Calculated properties

amorphous indium gallium oxide with an atomic In:Ga ratio of 1:1, O atom (bonded to 3 In at 2.07 to 2.08 Å), defect-free quenched configuration #2 by r²SCAN (remark: such values missed their lab check; a learned potential made the glass) -> ¹⁷O quadrupole coupling constant (C_Q) 5.38 MHz, electric-field-gradient (EFG) asymmetry η 0.13
gas-phase dissociative electron attachment e⁻ + SnMe3(CH2tBu) → SnMe2(CH2tBu) + CH3⁻ by PBE0-D3(BJ)//ωB97X-D3(BJ) (remark: not checked against measurements) -> minimum energy thermochemically required for the reaction at 0 K 2.93 eV
CH3CCH adsorbed on the Si-terminated TaSi2(10-12) surface by RPBE//rev-vdW-DF2 (remark: the same calculation in rev-vdW-DF2 missed its lab check) -> adsorption energy ΔE_ads (exothermic negative) -1.66 eV, E_f (vs. CH4(g), H2(g)) 3.31 eV
gas-phase reaction [Sc(SH)3]2 → 2 Sc(SH)3 by a collision-limit estimate on CCSD(T)//PBE0-D3(BJ) (remark: not checked against measurements) -> log10 of the upper-bound first-order rate constant (s⁻¹) in the high-pressure limit at 200 °C -6.0, log10 of the upper-bound first-order rate constant (s⁻¹) in the high-pressure limit at 300 °C -1.4, log10 of the upper-bound first-order rate constant (s⁻¹) in the high-pressure limit at 400 °C 1.8